Calculated properties

Task: estimate the DFT-r2SCAN result for GdAgSeS in P2_1, monoclinic.
Answer: electron mass (at 19° from a) 0.38 m_e and electron mass (across that direction) 0.49 m_e

Task: estimate the r²SCAN+rVV10 result for Ac2NSBr in C2/m, monoclinic.
Answer: electron mass (along b) 0.32 m_e, electron mass (at 6° from [10−1]) 0.53 m_e and electron mass (at 27° from [101]) 1.1 m_e